| crystal | symmetry | theory | remark | least direct gap in r2SCAN, from whose bands the model starts [eV] |
|---|---|---|---|---|
| NdOF (neodymium oxide fluoride) | Pnma | DFT (r2SCAN) | 4f levels left out | 5.62 |
| TeSeO4 | P42/m | DFT (r2SCAN) | - | 3.98 |